Hf(NH2)(HF)F2(ads) on HfN(100) with Hf/N termination
functional: rev-vdW-DF2
remark: some starts fell apart, so it may be short-lived
shortest bond from adsorbate Hf to surface N: 2.08 Å
shortest bond from adsorbate Hf to surface Hf: 3.02 Å
shortest bond from adsorbate F to surface Hf: 2.16 Å
shortest bond from adsorbate N to surface Hf: 2.34 Å
longest Hf-F bond length within the adsorbate: 2.36 Å
F-H bond length within the adsorbate: 0.97 Å